Computed values

Y₂TaNbSn₂ (P4̄m2) was studied in MVS, where its DOS near EF (about ±0.2 eV) equals 0.931 states/eV per atom. ZrFe₂Sn (Fm3̄m) (fixed ZrRu₂Sn cell) was studied in r2SCAN meta-GGA, where its net magnetic moment μ equals 1.1 μB/atom. MgZnSSe (Pm) was studied in DFT (PBEsol), where its atomic volume equals 22 Å³ per atom. Within r2SCAN meta-GGA, Cd₇S₅Se₂ (C2/m) is found to have an atomic volume of 21 Å³ per atom. Within SevenNet-l3i5 (machine-learned potential), Y₂Ru₂Ga₃ (C2/m) is found to have a ΔHf of -0.6 eV atom⁻¹. LiNiC2O6 (R-3) was studied in HSE06 hybrid DFT, where its net magnetic moment μ equals 0.1 μB/atom. Within r2SCAN meta-GGA, KAg2AuS2 (C2/c) is found to have a ρ of 5.286 g cm⁻³, an average nearest-neighbor distance ⟨dNN⟩ of 2.547 Å, a unit-cell parameter a of 9.988 Å, a length of lattice vector b of 5.917 Å, a cell parameter along the c axis of 10.97 Å and a β (conventional cell) of 90.70 deg. InAl₂C (P6₃/mmc) (pressure: 4 GPa) was studied in optB88-vdW, where its atomic volume equals 15 Å³ per atom. Within DFT (PBEsol), Co₈TiMn₃Ga₄ (Pm3̄m) (remark: without LO-TO splitting) is found to have an ω_max(Γ) of 309 cm⁻¹. Within BEEF-vdW, Hf₃NiC (Cmcm) is found to have a ΔHf of -0.6 eV atom⁻¹. Ag₂HgSiS₂Se₂ (Fmm2) was studied in SevenNet-0+D3(BJ) (machine-learned potential) (remark: without LO-TO splitting), where its ω_max(Γ) equals 473 cm⁻¹. MnNbSe₃ (P2₁/m) was studied in HSE06 hybrid DFT, where its largest atomic spin magnetic moment equals 4.064 μ_B. Within TPSSh, Ag₂GeS₂Te (Cmc2₁) is found to have a theoretical smallest valence-to-conduction band gap at the same k-point of 1.261 eV. PbSn₂ZnSe₄ (Pmm2) was studied in r2SCAN meta-GGA, where its ρ equals 6.382 g cm⁻³, its average nearest-neighbor distance ⟨dNN⟩ equals 2.776 Å, its unit-cell parameter a equals 4.129 Å, its length of lattice vector b equals 5.967 Å, its cell parameter along the c axis equals 8.723 Å and its avg. 1NN shell distance (Se site) equals 2.955 Å. ZrIrGa₅ (P4/mmm) was studied in DFT (PBEsol), where its DOS near EF (about ±0.2 eV) equals 0.373 states/eV per atom. Within HSE06 hybrid DFT, Pb₄CdS₅ (I4) is found to have a theoretical VBM–CBM gap of 1.5 eV.